At the r2SCAN level, Mo2Fe (Fmmm, No. 69) (remark: doubtful: the cells may differ in a second way, such as a distortion that only some of them made, so their differences needn't come from the stated change) shows a volume of 13.8 A^3/atom.
At the GAM level, Al3NiPt (P3m1, No. 156) shows a volume of 15.0 A^3/atom.
According to r²SCAN-L, KAgO2 (P2/m, No. 10) has a volume of 15.8 A^3/atom.
At the PBEsol level, W2Co (I4/mcm) shows a volume of 13.8 A^3/atom.
At the PET-OMat-S (machine-learned potential) level, Zr2SiGe (Pmc2_1, No. 26) shows a volume of 18.4 A^3/atom.
At the PET-OMAD-S (machine-learned potential) level, Rb2N3I (P4/mbm, No. 127) shows a volume of 25.6 A^3/atom.
At the PBEsol level, V2Pd3 (P2_1/m, No. 11) shows a volume of 13.8 A^3/atom.
According to r2SCAN, irarsite (IrAsS) (P2_13, No. 198) has a volume of 16.4 A^3/atom.